Simulation summary

At the r2SCAN+rVV10 level, an F atom (in F5W; bonded to W; one of 5 alike) of the adsorbed product of the step Si-H* + WF6 → Si-WF5* + HF on (2×1)-reconstructed Si0.5Ge0.5(100) with each dimer atom capped by a single H (surface coverage 0.82 nm⁻²) (remark: one random arrangement of the alloy; the product may have lower forms) shows a bond length F-W of 1.86 Å and a height above the adsorbate-free surface's top heavy atom of 2.1 Å.